Computed values

crystal, space group, case, functional, remark, result
Ti2PdAg, Fm-3m, -, vdW-DF2, -, density of electronic states g(E) within roughly 0.2 eV on either side of the Fermi level 1.455 states/eV per atom; Fermi velocity averaged over the Fermi surface 2.156 10⁵ m/s; spin polarisation of the electronic states near the Fermi level 27.98 %; maximum atom-resolved spin moment 0.679 μ_B
SrMn2Sb2, P-3m1, +2% biaxial strain in the (0001) plane, GGA-PBEsol, not the ground state, density of electronic states g(E) within roughly 0.2 eV on either side of the Fermi level 1.283 states/eV per atom; spin polarisation of the electronic states near the Fermi level -52.01 %; maximum atom-resolved spin moment 3.439 μ_B; strain energy per atom 5.009 meV atom⁻¹; avg. in-plane stress (+ = tension) 1.130 GPa
YZrCu2, Amm2, -, r²SCAN+SOC, -, density of electronic states g(E) within roughly 0.2 eV on either side of the Fermi level 1.040 states/eV per atom; Fermi velocity averaged over the Fermi surface 2.068 10⁵ m/s
cubic Sc-Rh-Ni-In compound ScRhNiIn, F-43m, -, GGA-PBEsol, -, density of electronic states g(E) within roughly 0.2 eV on either side of the Fermi level 0.757 states/eV per atom; Fermi velocity averaged over the Fermi surface 4.093 10⁵ m/s
Ti2HfBi, P4/mmm, on the lattice of Ti2TaBi, r²SCAN, -, density of electronic states g(E) within roughly 0.2 eV on either side of the Fermi level 0.972 states/eV per atom; Fermi velocity averaged over the Fermi surface 2.645 10⁵ m/s
trigonal V-Fe compound V2Fe, P-3m1, lattice fixed to that of V2Ru, HISS+SOC, -, density of electronic states g(E) within roughly 0.2 eV on either side of the Fermi level 0.216 states/eV per atom
Zr6AlC, R-3, on the lattice of Zr6AlO, mBEEF, -, density of electronic states g(E) within roughly 0.2 eV on either side of the Fermi level 0.951 states/eV per atom
tetragonal lanthanum zinc silicide LaZn3Si, I4mm, lattice fixed to that of LaZn3Al, PBEsol+D3(BJ)+SOC, -, density of electronic states g(E) within roughly 0.2 eV on either side of the Fermi level 0.350 states/eV per atom
rhombohedral CSi3Sn6, R3m, -, LDA, -, density of electronic states g(E) within roughly 0.2 eV on either side of the Fermi level 0.324 states/eV per atom
InPd2Ga, Cmcm, -, HSEsol, -, density of electronic states g(E) within roughly 0.2 eV on either side of the Fermi level 0.231 states/eV per atom
Zr4AuInN2, P-6m2, -, MS-B86bl, -, density of electronic states g(E) within roughly 0.2 eV on either side of the Fermi level 0.485 states/eV per atom
CaPdAgGa, R3m, on the lattice of CaPdCuGa, r²SCAN, -, density of electronic states g(E) within roughly 0.2 eV on either side of the Fermi level 0.455 states/eV per atom; Fermi velocity averaged over the Fermi surface 7.439 10⁵ m/s; free-carrier plasma energy averaged over all directions 6.483 eV; ωp (basal plane) 7.382 eV; unscreened plasma frequency along c 4.134 eV; mean ρ0 × λ over crystal directions 10.38 10⁻¹⁶ Ω m²
cubic Al-Pd compound AlPd3, Pm-3m, -, vdW-DF-cx, -, density of electronic states g(E) within roughly 0.2 eV on either side of the Fermi level 0.794 states/eV per atom; Fermi velocity averaged over the Fermi surface 3.581 10⁵ m/s
rhombohedral ordered GaAs0.5Sb0.5, R-3m, lattice fixed to that of Al2AsSb, LDA, -, density of electronic states g(E) within roughly 0.2 eV on either side of the Fermi level 0.441 states/eV per atom; Fermi velocity averaged over the Fermi surface 9.942 10⁵ m/s
LaMgPd2Zn, I-4m2, -, r²SCAN+SOC, -, density of electronic states g(E) within roughly 0.2 eV on either side of the Fermi level 0.467 states/eV per atom
orthorhombic Mg-Sc-Pt compound MgScPt, Cmcm, (001)-plane biaxial strain: -3%, MN12-SX, -, density of electronic states g(E) within roughly 0.2 eV on either side of the Fermi level 0.468 states/eV per atom